{"formula": "ZnPt₂Y", "sg": "P4/mmm, #123", "case": "neutral Pt antisite on the Zn site (PtZn), 32 atoms per supercell", "xc": "HISS", "electronic DOS in a window of about ±0.4 eV centered on the Fermi energy [states/eV per atom]": 0.185}
{"formula": "BiAuO₂", "case": "(001)-oriented slab, ~12 Å thick, indexed on the ordered crystal's axes, outermost Bi replaced by As", "xc": "HISS", "ionization energy [eV]": 6.3}